compound	symmetry	system	theory	remark	result
quadruple perovskite CaCu3Mn4O12	Im-3	Fe substituting for Mn, 25% Fe	mBEEF	-	total spin magnetic moment of the cell 16 μB; highest spin moment of any atom 3.998 μB
Cu1 Mg4 Pt5	P4/mmm	neutral v_Mg (site 1 of 2), supercell size: 40 atoms	SOGGA	doubtful	density of states within about 0.4 eV of the Fermi energy 0.306 states/eV per atom